transition-state theory on optB88-vdW//r²SCAN+rVV10 gives the reaction O-H* + Zr(NMe2)4 → O-Zr(NMe2)3* + HNMe2 (with further changes of bonds; Zr(NMe2)4 = tetrakis(dimethylamido)zirconium) on amorphous SiO2 film surface with an areal OH density of 4.1/nm² (1.45 nm² supercell, gas pressure 10 Pa) (remark: r2SCAN+rVV10 missed its lab check on sticking probabilities; an upper limit; no saddle was found; one patch of a glass that a learned potential made; other bonds change too; the slab has a lower form) a log10 of the net rate per site in s⁻¹ at 150 °C, ignoring competing reactions of 4.2, a log10 of the net rate per site in s⁻¹ at 250 °C, ignoring competing reactions of 4.1, a log10 of the net rate per site in s⁻¹ at 350 °C, ignoring competing reactions of 4.1 and a log10 of the net rate per site in s⁻¹ at 450 °C, ignoring competing reactions of 4.1.